Computed values

At the PW91 level, Co6TaGeSi (P-6) shows an energy of formation of -0.1 eV/atom.
At the DFT-PBEsol level, Fe2Co3Ag3 (P4mm) (+1.5% uniaxial strain along [001]) shows a lattice constant a of 3.799 Å, a lattice constant c of 7.319 Å, a density of 9.622 g/cm³, a mean distance to the nearest neighbour of 2.507 Å, a shortest distance from Co to its first shell of neighbours of 2.398 Å and a longest distance from Co to its first shell of neighbours of 2.734 Å.